{"compound": "VZr2Se2S4", "space_group": "C2/m", "method": "PET-OMat-S (machine-learned potential)", "remark": "doubtful: it includes the strain energy of another functional's geometry", "energy of mixing from VZr2S6 and VZr2Se6 in the P-31m structure [meV/atom]": -0.608}
{"compound": "VZr2Se3S3", "space_group": "P1", "method": "r²SCAN", "remark": "doubtful: it includes the strain energy of another functional's geometry", "energy of mixing from VZr2S6 and VZr2Se6 in the P-31m structure [meV/atom]": -2.976}
{"compound": "VZr2Se5S", "space_group": "No. 8", "method": "PET-OMat-S (machine-learned potential)", "remark": "doubtful: it includes the strain energy of another functional's geometry", "energy of mixing from VZr2S6 and VZr2Se6 in the P-31m structure [meV/atom]": 0.006}